Computed values

Crystal & System & Functional & Smallest Ru-Ir spacing around the Ru solute [Å] & Bader charge of the ruthenium solute [e] & V$_{Voronoi}$ of the Ru solute [Å3] \\
\hline
Ru at the Σ11 (113)[1-10] symmetric tilt grain boundary in fcc Ir & most stable site, one solute atom per 0.86 nm² & DFT-r2SCAN & 2.66 & 0.38 & 14.0 \\